First-principles data

amorphous In-Ga oxide (In:Ga = 3:1), O atom (bonded to 4 In; 3.18 Å from the defect) at interstitial H (charge +1; as a hydroxyl; nearest metals In at 2.5 Å, In at 2.6 Å, In at 2.8 Å, In at 2.9 Å and In at 2.9 Å); DFT-r2SCAN (remark: such values missed their lab check; a learned potential made the glass); ¹⁷O quadrupolar coupling constant C_Q -2.55 MHz; ηQ 0.56
HfCl4/a-Si3N4 (4.3 F nm⁻², 4.3 NH nm⁻²), molecular adsorption, coverage 0.86 nm⁻²; r2SCAN+rVV10 (remark: one small patch, and a learned potential made the glass; the surface is metastable, as it has a lower form); shortest Hf(adsorbate)-N(surface) bond length 2.38 Å; shortest donor-H-to-acceptor distance in N-H···Cl hydrogen bonds from the surface 2.40 Å; maximum adsorption-induced Hf–Cl bond length change 0.053 Å
HfSi(010) slab [Pnma, No. 62], axes: 6.9 × 3.8 × 5.2 Å; RPBE//rev-vdW-DF2 (remark: not checked against measurements); workfunction 3.50 eV
In-Ga-Zn oxide (amorphous, 2:1:1 metal atomic ratio), O atom (bonded to 2 In and 1 Ga at 1.81 to 2.17 Å), quenched structure 3, no defects; r2SCAN with semicore states (remark: such values missed their lab check; a learned potential made the glass); ¹⁷O quadrupolar coupling constant C_Q 4.91 MHz
cubic diamond (C), K_C; DD-RSH-CAM (remark: a further charge may be stable); highest stable defect charge state 1 e; q_min (lowest stable charge state) -2 e
the reaction RhCl(PF3)2* + BH2* → Rh(PF3)2* + BH2Cl* on Rh(211); RPBE//rev-vdW-DF2 (remark: this method puts whole depositions too far uphill; a bond is so stretched that an adsorbate may be little more than its pieces); reaction energy relative to isolated adsorbed species, without coadsorbate interactions -0.05 eV
LiAl [Fd-3m, No. 227], random substitution of lithium by aluminum, concentration 12% on the lithium sublattice, 6.2 per 100 sites overall; DFT-PBEsol (remark: a cell changed shape, which a film might not allow); density of states at the Fermi level 0.27 states/(eV atom)
freestanding ZrO2 membrane with (-111) faces and 5 cation layers, derived from the monoclinic P21/c polymorph, 2 H2O adsorbed on each surface per 44 Å² cell; r2SCAN+rVV10 (remark: not checked against measurements); average bond length in cation layer 1 from the surface (averaged over both surfaces) 2.146 Å; average bond length in cation layer 2 from the surface (averaged over both surfaces) 2.142 Å; average bond length in cation layer 3 from the surface (averaged over both surfaces) 2.141 Å
the gas-phase reaction ZrCl3(OEt) → ZrHCl3 + MeCHO; r2SCAN-D4//PBE0-D3(BJ) (remark: not checked against measurements; the saddle lies below the separated products); one-step enthalpy of the transition state relative to the reactants at 298 K 212.2 kJ/mol
amorphous In-Ga-Zn oxide (In:Ga:Zn = 1:2:1), In atom (bonded to 6 O; to 5 O without the defect; 3.16 Å from the defect) at an O vacancy (charge +2; the missing O was bonded to 1 In and 2 Ga; nearest metals Ga at 2.0 Å, In at 2.4 Å, Ga at 2.6 Å, Zn at 2.6 Å and In at 3.2 Å); DFT-r2SCAN (remark: such values missed their lab check, which had only other elements; a learned potential made the glass; includes a lasting rearrangement of the glass); ¹¹⁵In quadrupole coupling C_Q (eQV_zz/h) -269 MHz; ηQ 0.84
methylated amorphous SiO2 with 2.8 Si-CH3/nm² and 1.4 OH/nm² (model of SiOCH), RuO4 adsorbed on a full inhibitor layer of butyltrihydroxysilane (bound by Si(nBu)(OH)3 → SiC4H11O3* + H*; 2.8 per nm²), less one molecule per cell,, 1.45 nm² supercell, gas pressure 10 Pa; transition-state theory on HSE06-D3(BJ)//r2SCAN+rVV10 (remark: not checked against measurements; one patch of a glass that a learned potential made; the slab may have a lower form; with estimated vibrations); base-10 logarithm of the equilibrium fractional coverage of the intact adsorbate at 250 °C, without reactions -4.3
CH3N(CH)CH3_ads on ruthenium (0001); r2SCAN+rVV10//rev-vdW-DF2 (remark: the same calculation in rev-vdW-DF2 missed its lab check; some starts fell apart, so it may be short-lived); formation energy taking CH4(g), NH3(g) and H2(g) as reference states 2.13 eV
ZB GaAs, N_As, neutral charge state; DFT-HSE06; N–Ga interatomic distance (4 closest Ga neighbours) 2.08 Å; force constant k of the N–Ga stretch (4 nearest Ga atoms) 3.6 eV/Å²
MoCl2 + H⁻ channel of DEA to gaseous MoHCl2; ωB97M-V//ωB97X-D3(BJ) (remark: not checked against measurements); thermodynamic threshold energy at 0 K 1.71 eV
single Mo adatom on Cu(111) with 0.25 ML Mg substituted into the top layer; r2SCAN+rVV10 (remark: not checked against measurements; the added element's arrangement is assumed); ΔE_hop, easy direction 0.616 eV; activation energy for adatom exchange with a surface atom 1.120 eV
insertion channel of the gas-phase SiH2 + MoO2F2 reaction leading to MoO2(SiH2F)F; collision theory for hard spheres 5 Å across (remark: not checked against measurements; no saddle was found, and the real rate may be far lower; may be far slower at low pressure); common logarithm of an upper bound on the second-order rate coefficient in cm³ molecule⁻¹ s⁻¹ at 100 °C in the infinite-pressure limit -9.4; common logarithm of an upper bound on the second-order rate coefficient in cm³ molecule⁻¹ s⁻¹ at 200 °C in the infinite-pressure limit -9.3; common logarithm of an upper bound on the second-order rate coefficient in cm³ molecule⁻¹ s⁻¹ at 300 °C in the infinite-pressure limit -9.3; common logarithm of an upper bound on the second-order rate coefficient in cm³ molecule⁻¹ s⁻¹ at 400 °C in the infinite-pressure limit -9.2
Al substituting for Cu at the asymmetric 37° grain boundary (-4 -3 5)/(-1 0 1) in θ-CuAl2, most stable configuration found, antisite areal density 6.94 nm⁻²; DFT-PBEsol (remark: not checked against measurements; a lower structure may exist); mean E_seg per antisite atom (vs. substitutional site in bulk CuAl2, negative = bound) -0.31 eV
Si [Fd-3m, No. 227], (100) cleavage through a layer of substitutional Ge on Si sites, Γ_Ge = 1.69 nm⁻² (1 per 4 primitive 2D cells), cell charge q = 0, cleaved between atomic planes spaced by 1.36 Å; PBEsol on rescaled r2SCAN geometries (remark: not checked against measurements; may be of another magnetic state); change in rigid work of separation per Ge atom relative to the pure crystal -0.49 eV; ideal cleavage strength (rigid separation, estimated at the opening where the r2SCAN stress peaks) 29.2 GPa; relative change in peak traction compared with the pure crystal, estimated at the r2SCAN peak opening -3.0 %
low-density amorphous InGaZnO4 (4.75 g/cm³), O atom (bonded to 1 In and 2 Ga; 2.56 Å from the defect) at interstitial H (charge -1; as H on metal; nearest metals In at 1.9 Å, Zn at 1.9 Å, In at 2.3 Å, Ga at 3.1 Å and In at 3.3 Å); DFT-r2SCAN (remark: such values missed their lab check; a learned potential made the glass; usually not the lowest form at this charge; includes a lasting rearrangement of the glass); ¹⁷O quadrupolar coupling constant C_Q 5.24 MHz; ηQ 0.42
migration of the H atom deeper into Ir at its (111) surface, the most weakly bound atom of an adsorbed layer of 10.3 H atoms/nm² (6 per cell), with the others left on the surface, from its most stable site on the surface to that up to 2.15 Å deep, no tunneling; rev-vdW-DF2 + harmonic transition-state theory (remark: not checked against measurements; a lower route may have been missed; the saddle leads to a state with another adatom moved); log10 of the rate coefficient in 1/s at 200 °C -2.4; log10 of the rate coefficient in 1/s at 300 °C 0.2; log10 of the rate coefficient in 1/s at 400 °C 2.1
the gas-phase ion-pair formation e⁻ + TMDSO → CH3SiH(O)CH3⁻ + SiHMe2⁺ + e⁻, parent molecule: 1,1,3,3-tetramethyldisiloxane; PBE0-D3(BJ)//ωB97X-D3(BJ) (remark: not checked against measurements); thermodynamic threshold energy at 0 K 9.41 eV
monoclinic HfO2 [P21/c], interstitial H next to interstitial H, charge +1, spin 1/2, about C1 symmetry, nucleus: Hf with 7 O at 2.03 to 2.28 Å, 3.55 Å from the atom with the most spin; PBEsol on HSE06 geometries (remark: this charge is never the stable one); Voronoi atomic spin population ρ 0.018 electrons
EtI adsorbed on Mo(110), with half a layer of O in threefold hollows (2×1), molecular adsorption, coverage 0.89 nm⁻²; r2SCAN+rVV10; shortest I(adsorbate)-Mo(surface) bond length 2.95 Å; maximum adsorption-induced I–C bond length change 0.029 Å; largest Δd(C-C) on adsorption -0.005 Å; maximum adsorption-induced C–H bond length change 0.005 Å
pair of neutral Na and K atoms in vacuum, lowest-energy state found, with respect to the isolated atoms; scalar-relativistic MP2 (remark: not checked against measurements); V(r = 0.9 Å) 85.52 eV; V(r = 1 Å) 61.09 eV; V(r = 1.1 Å) 43.67 eV; V(r = 1.2 Å) 30.67 eV; V(r = 1.3 Å) 21.22 eV; V(r = 1.4 Å) 14.60 eV